Computed values

When an O atom (bonded to 2 Si at 1.62 to 1.64 Å with an angle of 114°; 2.5 Å from the defect's centre; 4.4 Å into the amorphous SiO2 from the interface) at an O vacancy (charge 0; 5.7 Å into the amorphous SiO2 from the interface) in a stack of orthorhombic Hf0.5Zr0.5O2(100)/amorphous SiO2 stack is calculated with PBEsol ΔSCF on HSE06 geometries (remark: atoms' shifts narrowly missed their lab check; one small model of the interface; the alloy is an ordered stand-in; includes this model's interface dipole), the oxygen 1s binding-energy shift relative to the mean line inside defect-free orthorhombic Hf0.5Zr0.5O2 is 1.30 eV, the initial-state part of the O 1s shift relative to the mean line inside the orthorhombic Hf0.5Zr0.5O2 without the defect is -0.15 eV and the final-state (screening) component of the O 1s binding-energy shift with respect to the mean peak position inside the orthorhombic Hf0.5Zr0.5O2 without the defect is 1.45 eV.